Computed values

Interstitial O in BN (space group F-43m) was studied in DFT (r2SCAN), where its distance from the O atom to its nearest neighbour, N (charge +1) equals 1.29 Å.